Calculated properties

| Formula | Symmetry | expt. | Method | Remark | Result |
|---|---|---|---|---|---|
| MoSi2/GaAs (001) Schottky junction | - | - | r2SCAN | - | interface energy 2.16 J/m² |
| Pm-3m LaSn3(110) on P213 ZrOS(110) | - | - | r²SCAN+rVV10 | - | shortest distance across 2.40 Å; interface dipole -0.770 eV |
| wurtzite-derived Zn2PN3 (0 1 0) surface | - | - | r²SCAN+rVV10 | - | surface energy 1.83 J/m2 |
| tetragonal W5Si3 (110) on an orthorhombic Ba2ZnBi2 (010) substrate | - | - | r²SCAN+rVV10 with HSE06 band edges | this method failed a lab check: a barrier's change between two metals on one substrate | electron barrier 0.102 eV; hole barrier -0.0698 eV |
| BaCdAsF | P4/nmm | - | r²SCAN+rVV10, without spin-orbit coupling, over all directions | - | mean electron mass 0.27 m_e |
| cubic Na (111)/rhombohedral Mo3Te4 (10-11) interface | - | - | r²SCAN+rVV10 | - | work of separation 1.28 J/m²; shortest distance across 2.72 Å; contact potential -2.38 eV |
| Pd (001) in contact with bismite-type Bi2O3 (−101) | - | - | r²SCAN+rVV10 | - | spacing 2.15 Å |
| cubic PtP2 (100)/tetragonal Ba2SnO4 (001) interface | - | - | r²SCAN+rVV10 | - | work of separation 0.831 J/m²; shortest distance across 1.62 Å; interface dipole 4.42 eV |
| tetragonal Rb2HgO2 (001) grown on hexagonal BN (0001) | - | - | r²SCAN+rVV10 with HSE06 band edges | - | valence offset (film less substrate) 2.85 eV; conduction offset (film less substrate) 0.728 eV |
| HfO2 (010) (Pbca)/cubic Li2Se (111) interface | - | - | r²SCAN+rVV10 | - | work of separation 0.926 J/m²; shortest distance across 1.83 Å; interface dipole 1.01 eV |
| Fm-3m Au(111) on I41md NbP(101) | - | - | r²SCAN+rVV10 | - | work of separation 2.47 J/m²; shortest distance across 2.35 Å; contact potential 0.784 eV |
| I-42m Zr3GeO8(001) on Fm-3m MgS(100) | - | - | r²SCAN+rVV10 with HSE06 band edges | - | valence offset (film less substrate) -2.08 eV; conduction offset (film less substrate) -0.195 eV |
| orthorhombic LaAsTe (001)/cubic Ge (100) interface | - | - | r²SCAN+rVV10 | - | shortest distance across 2.59 Å; interface dipole -1.02 eV |
| tetragonal In (110)/orthorhombic Pd3B (110) interface | - | - | r²SCAN+rVV10 | - | work of separation 2.88 J/m²; shortest distance across 2.53 Å; contact potential -0.594 eV |
| cubic NbN (100)/cubic CaSe (100) interface | - | - | r²SCAN+rVV10 | - | shortest distance across 2.62 Å; interface dipole 0.512 eV |
| tetragonal BaCu2O2 (100) grown on hexagonal ZnO (11-20) | - | - | r²SCAN+rVV10 with HSE06 band edges | - | valence offset (film less substrate) 0.956 eV; conduction offset (film less substrate) 1.02 eV |
| monoclinic InTaO4 (110) grown on orthorhombic CsS (101) | - | - | r²SCAN+rVV10 with HSE06 band edges | - | valence offset (film less substrate) -2.60 eV; conduction offset (film less substrate) 0.0548 eV |
| I4/mcm CuAl2(101) on Fm-3m RbCl(100) | - | - | r²SCAN+rVV10 | this method failed a lab check: work of separation | work of separation 0.274 J/m² |
| cubic GaAs (110) grown on TiO2 (112) (I41/amd) | - | - | r²SCAN+rVV10 with HSE06 band edges | - | valence offset (film less substrate) 3.35 eV; conduction offset (film less substrate) 1.06 eV |
| alpha-Al2O3 | R-3c | shear modulus = 163 GPa (trigonal, polycrystal, 293 K), Young's modulus = 400 GPa (corundum, ceramic, sintered) | r2SCAN | - | shear modulus 165 GPa; Young's modulus 407 GPa |
| Fm-3m SrS(100) on I4/mmm Ba2SnO4(001) | - | - | r²SCAN+rVV10 with HSE06 band edges | - | valence offset (film less substrate) 1.57 eV; conduction offset (film less substrate) 0.567 eV |
| In0.1875Al0.125Ga0.6875As/In0.25Al0.25Ga0.5As0.8125Sb0.1875 heterojunction grown on GaAs(001) | - | - | HSE06+SOC | - | electron barrier from the first layer into the second 0.111 eV; hole barrier from the first layer into the second -0.280 eV; calculated first layer's gap 1.23 eV; calculated second layer's gap 1.06 eV |
| P63/mmc NbSe2(0001) on Fm-3m LiI(100) | - | - | r²SCAN+rVV10 | - | shortest distance across 3.78 Å; interface dipole 0.359 eV |
| Pnma SnS(100) on Amm2 BaTiO3(010) | - | - | r²SCAN+rVV10 | - | work of separation 0.504 J/m²; shortest distance across 2.34 Å; interface dipole 0.554 eV |